Computed values

Compound & Space group & Case & Method & Remark & Result & measured \\
\hline
In1 Se1 & - & free-standing 2D crystal, biaxial strain ε$_∥$ = -1.5% & PW91 & - & hole mass (harmonic mean over directions) 4.630 m_e & - \\
tetragonal Co7 Ru1 & P4/mmm & - & vdW-DF-C09 & - & density of states within about 0.2 eV of the Fermi level 1.461 states/eV per atom; spin polarisation near the Fermi level -26.22 %; largest spin moment on one atom 1.611 μB & - \\
orthorhombic Ge2 Ni1 Ti1 & Pmn2$_1$ & ε$_{biax}$ = -2.25% in the (001) plane & r2SCAN meta-GGA & - & volume 14.3 Å³ per atom & - \\
monoclinic N7 Nb4 Ta3 & C2/m & at a pressure of 3 GPa & DFT-LDA & - & calculated band gap 0.00 eV & - \\
hexagonal B1 Ru6 Si2 & P$\bar{6}$2m & - & SevenNet-0 (machine-learned potential) & - & volume 12.5 Å³ per atom & - \\
WMoSi4 & I41/amd & - & MACE-MPA-0 (machine-learned potential) & - & shear modulus (Hill average) 188.3 GPa; Young's modulus (Hill average) 460.6 GPa; elastic constant C11 582.6 GPa; elastic constant C12 120.1 GPa; elastic constant C13 129.3 GPa; elastic constant C33 574.3 GPa & - \\
NaMnH3 & Pm-3m & - & PBE0 & not the ground state & calculated band gap 3.27 eV & - \\
1T-SnSe$_2$ & P$\bar{3}$m1 & - & DFT-LDA & - & calculated band gap 0.17 eV & band gap = 1.0 eV \\